First-principles data

- ordered Hf0.75Zr0.25Se2, 2D form: DFT (PBEsol) hole effective mass m_h* harmonically averaged over directions 0.176 m₀
- GaAlO3 [P21], -0.75% uniaxial strain along [100]: GLLB-SC (remark: doubtful) hole effective mass m_h* harmonically averaged over directions 4.638 m₀
- ZnSnO3 (zinc tin trioxide) [Pnma]: DFT (PBE) (remark: doubtful) hole effective mass m_h* harmonically averaged over directions 3.928 m₀
- Rb3CsCl3I [Pm-3m], +1% uniaxial strain along [110]: DFT (PBE) hole effective mass m_h* harmonically averaged over directions 1.488 m₀, ΔE vs. the undeformed cell 0.146 meV per atom, uniaxial stress (tension positive) 0.128 GPa
- Ba2PbSnF8 [P4mm]: PBE+D3(BJ) hole effective mass m_h* harmonically averaged over directions 1.984 m₀
- TaNbO5 [P2/m]: DFT (r2SCAN) (remark: doubtful) hole effective mass m_h* harmonically averaged over directions 4.616 m₀
- Al2TaNbO8 [Cm], +3.6% biaxial strain in the (001) plane: DFT (PBEsol) (remark: doubtful) hole effective mass m_h* harmonically averaged over directions 3.276 m₀
- Sn2SiGeO8 [Pmmn]: DFT (PBEsol) hole effective mass m_h* harmonically averaged over directions 1.391 m₀, energy relative to the ordered Imm2 structure -3.042 meV per atom
- MgSn3O4 [P4mm]: r²SCAN+rVV10 hole effective mass m_h* harmonically averaged over directions 0.904 m₀
- HfSSe [C2/m]: PBE+D3(BJ) hole effective mass m_h* harmonically averaged over directions 0.281 m₀
- BaSrZrTiO6 [Pmm2], (001) plane strained biaxially by +3%: rSCAN (remark: doubtful) hole effective mass m_h* harmonically averaged over directions 1.573 m₀
- Sb2CO5 [Imm2]: PBE+D3(BJ) hole effective mass m_h* harmonically averaged over directions 1.506 m₀
- MgPbGe2N4 [Cm]: rev-vdW-DF2 (remark: doubtful) hole effective mass m_h* harmonically averaged over directions 1.062 m₀
- ScInGa2O6 [R3]: DFT (PBE) (remark: doubtful) hole effective mass m_h* harmonically averaged over directions 2.078 m₀
- HfGeSi2O8 [P2], keeping the HfSnSi2O8 lattice: DFT (r2SCAN) hole effective mass m_h* harmonically averaged over directions 2.515 m₀
- BaSrTi2O6 (BST 50/50) [Amm2]: DFT (PBE) (remark: doubtful) hole effective mass m_h* harmonically averaged over directions 1.372 m₀
- Mg2GeO2Se2 [Cm]: DFT (PBEsol) hole effective mass m_h* harmonically averaged over directions 1.180 m₀
- BaSnP2O8 [C2/m]: DFT (PBE) (remark: doubtful) hole effective mass m_h* harmonically averaged over directions 2.342 m₀
- SnSi4C5 [P3m1], +4.5% uniaxial strain along [11-20], other dimensions held: GFN1-xTB (tight binding) hole effective mass m_h* harmonically averaged over directions 1.057 m₀, ΔE vs. the undeformed cell 27.20 meV per atom, uniaxial stress (tension positive) 15.92 GPa
- Li2BiNbO6 [R-3]: PW91 hole effective mass m_h* harmonically averaged over directions 2.085 m₀
- Ba2H3NO6 [P-62m], keeping the Sr2H3NO6 lattice: TASK (remark: doubtful: the differences between the cells may be largely numerical noise or rounding) hole effective mass m_h* harmonically averaged over directions 1.198 m₀
- pyrochlore lead pyrotantalate, P = 3 GPa: AM05 (remark: doubtful) hole effective mass m_h* harmonically averaged over directions 1.877 m₀
- tetragonal strontium hafnium oxide: DFT (r2SCAN) (remark: doubtful) hole effective mass m_h* harmonically averaged over directions 2.471 m₀
- SrCaHf2O6 [Imm2]: DFT (PBEsol) (remark: doubtful) hole effective mass m_h* harmonically averaged over directions 0.785 m₀